transition-state theory on PBE0-D3(BJ) gives the gas-phase reaction AsH2(iBu) → AsH3 + Me2C=CH2 (remark: not checked against measurements) a log10 of the high-pressure rate constant in s⁻¹ (200 °C) of -14.3, a log10 of the high-pressure rate constant in s⁻¹ (300 °C) of -9.5 and a log10 of the high-pressure rate constant in s⁻¹ (400 °C) of -6.0.
transition-state theory on CCSD(T)//PBE0-D3(BJ) predicts that the gas-phase reaction Be(OiPr)2 → Be(OH)(OiPr) + propene (remark: not checked against measurements) has a log10 of the high-pressure rate constant in s⁻¹ (200 °C) of -16.5, a log10 of the high-pressure rate constant in s⁻¹ (300 °C) of -11.2 and a log10 of the high-pressure rate constant in s⁻¹ (400 °C) of -7.5.
transition-state theory on r2SCAN-D4//PBE0-D3(BJ) gives the gas-phase reaction GeMe3(O2CH) → GeHMe3 + CO2 (remark: not checked against measurements) a log10 of the high-pressure rate constant in s⁻¹ (200 °C) of -6.7, a log10 of the high-pressure rate constant in s⁻¹ (300 °C) of -3.2 and a log10 of the high-pressure rate constant in s⁻¹ (400 °C) of -0.8.
transition-state theory on ωB97M-V//PBE0-D3(BJ) predicts that the gas-phase reaction SiH3(NsBu2) → SiH2 + HNsBu2 (remark: not checked against measurements) has a log10 of the high-pressure rate constant in s⁻¹ (200 °C) of -17.5, a log10 of the high-pressure rate constant in s⁻¹ (300 °C) of -12.2 and a log10 of the high-pressure rate constant in s⁻¹ (400 °C) of -8.4.